Crystal	Symmetry	System	Functional	Remark	Result
wurtzite boron phosphide	P6₃mc	ε_biax = +2.25% in the (112̄0) plane, all other strains zero	PET-OMAD-S (machine-learned potential)	-	lowest optical phonon at the zone centre (negative if imaginary) 196.6 cm⁻¹
trigonal HfWSi₂C₄	P3m1	-	PET-OMAD-S (machine-learned potential)	-	lowest optical phonon at the zone centre (negative if imaginary) 63.35 cm⁻¹
monoclinic WAlO₄	C2/m	ε_biax = +1% in the (001) plane	r2SCAN meta-GGA	-	lowest optical phonon at the zone centre (negative if imaginary) 152.7 cm⁻¹
tetragonal ordered Cd₀.₅Hg₀.₅S	I4̄2d	ε_biax = +1% in the (100) plane	r2SCAN meta-GGA	-	lowest optical phonon at the zone centre (negative if imaginary) 28.41 cm⁻¹
tetragonal Au₃GeBi₂	I4/mmm	-	SevenNet-0 (machine-learned potential)	doubtful: it relaxed to a cell whose proportions differ from the given one's by over 8%	lowest optical phonon at the zone centre (negative if imaginary) -45.18 cm⁻¹
trigonal RbIrS₂	P3̄m1	-	DFT (PBEsol)	-	lowest optical phonon at the zone centre (negative if imaginary) 69.59 cm⁻¹; mean electronic relative permittivity 8.888; long-wavelength refractive index (mean over directions) 2.981
InGa5As5Sb	P3m1	-	r2SCAN meta-GGA	-	lowest optical phonon at the zone centre (negative if imaginary) 33.78 cm⁻¹
In2Te2BrI	Cm	-	optPBE-vdW	-	lowest optical phonon at the zone centre (negative if imaginary) 21.10 cm⁻¹